Crystal & Space group & System & Method & Remark & Result \\
\hline
MnGaTaO6 & P42nm & - & r²SCAN+U & - & highest phonon frequency ω$_{max}$ 846 cm⁻¹; centroid of the phonon DOS 398 cm⁻¹; Debye temp. (from avg. phonon frequency) 763 K; maximum phonon gap 39 cm⁻¹; zero-point energy 74.0 meV atom⁻¹; specific heat capacity at constant volume c$_V$ (T = 298 K) 0.407 J/g·K \\
monoclinic CaHPO$_3$·H$_2$O & P2$_1$/c, monoclinic & - & r²SCAN+rVV10 & - & percent a-axis strain at 1% volumetric strain 0.65; Δb/b (%) per 1% ΔV/V 0.25; % change in c per 1% change in cell volume 0.14 \\
triclinic Cd(CH$_4$N$_2$S)$_2$(SCN)$_2$ (bis(thiourea) cadmium thiocyanate) & P$\bar{1}$, triclinic & holes & r²SCAN + spin-orbit coupling & The holes are so heavy that they may hop rather than move in bands, which the calculation assumes & Seebeck coefficient at 300 K and a carrier concentration of 1e+18 cm⁻³ 776 μV/K; Seebeck coefficient at 300 K and a carrier concentration of 1e+19 cm⁻³ 577 μV/K; Seebeck coefficient at 300 K and a carrier concentration of 1e+20 cm⁻³ 379 μV/K; Seebeck coefficient at 300 K and a carrier concentration of 1e+21 cm⁻³ 185 μV/K \\
NaLa2OsO6 & P21/c & - & DFT-r2SCAN & - & root mean square displacement (RMSD) of Na along the crystallographic a axis at 298 K 0.089 Å; b-axis RMS displacement of Na at 298 K 0.089 Å; u$_{rms}$ of Na along c at 298 K 0.084 Å; root mean square displacement (RMSD) of La along the crystallographic a axis at 298 K 0.080 Å; b-axis RMS displacement of La at 298 K 0.075 Å; u$_{rms}$ of La along c at 298 K 0.079 Å \\